Calculated properties

formula & space group & functional & result \\
\hline
LaO$_2$ & C2/m, #12 & DFT-PBEsol & Hill shear modulus 54.50 GPa; Young's modulus E in the Hill approximation 143.6 GPa; ν$_{VRH}$ 0.318; speed of sound (longitudinal, polycrystalline) 5.698 km s⁻¹; v$_t$ (polycrystal) 2.946 km s⁻¹ \\
Hf3ZrB2S2 & P3m1 & DFT-PBEsol & room-temperature resistivity 27.2 micro-ohm cm \\
Ca2AgCd & Fm-3m & DFT-PBEsol & D(E) averaged from about 0.2 eV below to about 0.2 eV above E$_F$ 0.791 states/eV per atom; average band velocity magnitude at E$_F$ 5.786 10⁵ m/s; Hill shear modulus 17.47 GPa; Young's modulus E in the Hill approximation 45.61 GPa; second-order elastic constant C$_{11}$ 53.35 GPa; second-order elastic constant C$_{12}$ 31.86 GPa \\
cuprostibite (Cu$_2$Sb) & - & DFT-PBEsol & out-of-plane (c-axis) ρλ product 12.23 10⁻¹⁶ Ω m² \\